DFT results

## diamond cubic Si (Fd-3m), Bi on Si's site next to C on Si's site, in its lowest form at each charge
HSE06 results
defect level E(0/-1) − E$_v$, hydrostatic strain with ΔV/V₀ = -1.5%: 0.996 eV
defect level E(0/-1) − E$_v$, hydrostatic strain with ΔV/V₀ = +1.5%: 1.001 eV
defect level (0/-1) above E$_v$ with -2% biaxial strain in the (001) plane, in the energetically preferred orientation: 0.882 eV
CTL (0/-1) from the valence band edge at -1% strain, [110] uniaxial loading, most favourable orientation: 0.901 eV
CTL (0/-1) from the valence band edge at +1% strain, [110] uniaxial loading, most favourable orientation: 0.935 eV

## ZrSiO4 (I41/amd), La on Zr's site next to P on Si's site, in its lowest form at each charge
HSE06 results
remark: the supercell may bias an open shell's anisotropy; not checked against measurements
defect level E(+1/0) − E$_v$, hydrostatic strain with ΔV/V₀ = -1.5%: 0.228 eV
defect level E(+1/0) − E$_v$, hydrostatic strain with ΔV/V₀ = +1.5%: 0.264 eV
(+1/0) charge transition level above the VBM at -2% biaxial strain in the (001) plane: 0.304 eV
(+1/0) charge transition level above the VBM at +2% biaxial strain in the (001) plane: 0.186 eV
CTL (+1/0) from the valence band edge at -1% strain, [100] uniaxial loading, most favourable orientation: 0.275 eV
CTL (+1/0) from the valence band edge at +1% strain, [100] uniaxial loading, most favourable orientation: 0.248 eV